| Crystal | Symmetry | Method | Calculated density [g/cm³] | Signed distance to the hull of all other phases (positive above) [meV atom⁻¹] | DOS at EF [per eV per atom] |
|---|---|---|---|---|---|
| hexagonal Sc₃Si₅ | P-62m | PBEsol | 3.51 | -22 | 0.43 |